Simulation summary

Formula  Space group  System  Theory  Remark  ω_max(Γ) [1/cm]
ordered Ba0.25Sr0.5Ca0.25Se  P2/m, #10  -3% uniaxial strain along [100]  DFT (PBEsol)  without LO-TO splitting  189
ZnVZr2  P4/mmm, #123  -  DFT (PBEsol)  without LO-TO splitting  222
CdAs2  I4122  at 1.5 GPa  PET-OMAD-S (machine-learned potential)  without LO-TO splitting  251
RhCu2Al  F-43m  -  DFT (PBEsol)  without LO-TO splitting  305
Ba2NCl  R-3m, #166  -  DFT-LDA  without LO-TO splitting  373
alpha-Pd3Nb  -  -  HSE06 hybrid DFT  without LO-TO splitting  213
Si3CGe2  I-4m2, #119  -  PET-OMAD-S (machine-learned potential)  without LO-TO splitting  573
SnZn2S2Se  P3m1, #156  -  DFT (PBEsol)  without LO-TO splitting  356